Computed values

compound; space group; system; method; remark; result
reaction Al(N(CH3)2)(acac)* → Al(N(CH3)2)* + acac* on Al-terminated RuAl(100); -; acac: acetylacetonate; rev-vdW-DF2; this method puts whole depositions too far uphill; ΔE of reaction with adsorbates at infinite separation 1.49 eV
reaction Ni(iPr-dad)2* → Ni(CH3CH(CH3)NCHCHNC(CH3)CH3)(iPr-dad)* + H* on Al/Ni-terminated NiAl(110) precovered with 12.2 Al per nm²; -; 1.64 nm² cell, iPr-dad: 1,4-diisopropyl-1,4-diazabutadiene; optB88-vdW//rev-vdW-DF2; the same calculation in rev-vdW-DF2 missed its lab check on clean surfaces' barriers; "Ea from the adsorbed reactant 0.64 eV; ETS − E(gas-phase reactant) -0.74 eV"
bare TiN(100) slab; -; "MoCl5 adsorbed on a full inhibitor layer of butanal (bound by butanal → C4H7O* + ½ H2; 5.6 per nm²), less one molecule per cell,, 1.78 nm² supercell"; r2SCAN+rVV10; "not checked against measurements; its electronic state is in doubt; the adsorbed precursor is ionized, so this holds only at about one per cell"; adsorption energy for molecular (undissociated) adsorption, negative if favorable -1.81 eV
Ti5Si3 (pentatitanium trisilicide); P63/mcm; vacancy-assisted Zn migration, substitutional on the Ti site, paired with V_Ti; RPBE on r2SCAN geometries; the same calculation in r2SCAN missed its lab check; Q at fixed vacancy concentration 2.09 eV
an adlayer of CH3 on Mo(110); -; 1.12 nm² cell; rev-vdW-DF2; -; "mean energy of adsorption per adsorbed species at 0.9 nm⁻² (more negative = stronger binding, zero = unbound) -2.68 eV; mean energy of adsorption per adsorbed species at 3.6 nm⁻² (more negative = stronger binding, zero = unbound) -2.69 eV; mean energy of adsorption per adsorbed species at 5.3 nm⁻² (more negative = stronger binding, zero = unbound) -2.60 eV; mean energy of adsorption per adsorbed species at 7.1 nm⁻² (more negative = stronger binding, zero = unbound) -2.43 eV; mean energy of adsorption per adsorbed species at 8.9 nm⁻² (more negative = stronger binding, zero = unbound) -2.25 eV; mean energy of adsorption per adsorbed species at 9.8 nm⁻² (more negative = stronger binding, zero = unbound) -2.12 eV"
isolated Tl⁰–Tl⁰ atom pair; -; lowest electronic state found, classical scattering, repulsive part of the potential, vs. center-of-mass energy; scalar-relativistic r2SCAN; not checked against measurements; "momentum-transfer cross section at 100 eV 6.32 Å²; momentum-transfer cross section at 300 eV 4.22 Å²; momentum-transfer cross section at 1000 eV 2.48 Å²; momentum-transfer cross section at 3000 eV 1.43 Å²"
gaseous C3H8; -; name: propane; ωB97X-D3(BJ); -; "Hirshfeld charge on each CH3 group 0.00 e; Hirshfeld fragment charge q(CH2) -0.01 e"
amorphous Al2O3 surface bearing 7.2 OH groups per nm²; -; tricarbonyl(2,3-dimethylbutadiene)ruthenium adsorbed, 1.11 nm² supercell; transition-state theory on HSE06-D3(BJ)//r2SCAN+rVV10; "not checked against measurements; one patch of a glass that a learned potential made; the slab has a lower form"; "molecular desorption activation energy from the local Arrhenius slope at 250 °C 0.93 eV; log10 of the first-order rate constant for molecular desorption in s⁻¹ at 150 °C 7.1; log10 of the first-order rate constant for molecular desorption in s⁻¹ at 250 °C 9.2; log10 of the first-order rate constant for molecular desorption in s⁻¹ at 350 °C 10.6; log10 of the first-order rate constant for molecular desorption in s⁻¹ at 450 °C 11.6"
the gas-phase dissociation Ti(CF3)(OMe)3 → Ti(CF3)(OMe)2 + OCH3; -; -; PBE0-D3(BJ)//ωB97X-D3(BJ); not checked against measurements; energy required to break the bond at T = 0 K 4.02 eV
activated complex in the gas-phase abstraction reaction of IrF6 with atomic hydrogen that yields IrF5 and HF; -; along the triplet reaction path; ωB97X-D3(BJ); spin-contaminated; "absolute frequency of the imaginary mode 460 cm⁻¹; total Hirshfeld charge of the reactant 1 fragment -0.06 e; net spin population on the first reactant fragment 2.84"
monoclinic HfO2 (P21/c) alloyed with Lu and Nb at 3.12% and 3.12% of the metal sites, respectively; -; stress-free, Hf30LuNbO64 SQS supercell, one configuration; HSE06 on r2SCAN+rVV10 geometries; not checked against measurements; energy difference from the polar Pca2_1 phase, E − E(Pca2_1) -66.6 meV per formula unit
bare (111) face of copper; -; inhibitor layer of trichloro(propyl)silane (bound by Si(nPr)Cl3 → SiC3H7Cl2* + Cl*), 1.48 nm² supercell; RPBE//r2SCAN+rVV10; r2SCAN+rVV10 missed its lab check on layers' densities and losses; areal density at saturation (limit: no sites left, or further molecules bound more than 0.5 eV less strongly than the first) 1.3 molecules per nm²